First-principles data

Formula & Symmetry & Case & Theory & Remark & Result \\
\hline
YbPd$_{2}$Pt & P4/mmm & +1.6% biaxial strain in the (001) plane & hybrid DFT (HSE06) & doubtful: the average over energy may be far from the value at the Fermi level itself, and can even change the other way & density of states N(E) averaged over approximately E$_{F}$ ± 0.2 eV 1.100 states/eV per atom \\
C$_{20}$H$_{8}$F$_{2}$Mn$_{2}$O$_{8}$S$_{2}$ & P$\bar{1}$ & - & r2SCAN+rVV10 & - & average volume per atom 12 A^3/atom \\
Hg2ZnSb2 & P3m1 & - & optB88-vdW & - & density of states N(E) averaged over approximately E$_{F}$ ± 0.2 eV 0.356 states/eV per atom \\
BaLa$_{2}$Nb$_{2}$O$_{9}$ & I4/mmm & +1% uniaxial strain along [100], other dimensions held & DFT (r2SCAN) & - & harmonic average of the effective mass of holes over crystal directions 1.841 m_0; elastic strain energy 1.181 meV/atom; stress along the uniaxial loading direction (positive for tension) 3.054 GPa \\
Li2PtIn & F-43m & - & WC & - & density of states N(E) averaged over approximately E$_{F}$ ± 0.2 eV 0.353 states/eV per atom; average v$_{F}$ 8.777 10⁵ m/s \\
NbMo$_{2}$SiN$_{2}$ & P4mm & - & TM & - & average volume per atom 12 A^3/atom \\
Mg3Pd4Ga2 & P-3m1 & +1.2% biaxial strain in the (0001) plane & DFT (LDA) & - & density of states N(E) averaged over approximately E$_{F}$ ± 0.2 eV 0.372 states/eV per atom \\
MoPt$_{3}$Cu$_{2}$ & P4/mmm & -0.5% biaxial strain in the (001) plane & EAM (force field) & - & elastic strain energy 0.266 meV/atom; mean in-plane normal stress in the tension-positive convention -0.616 GPa \\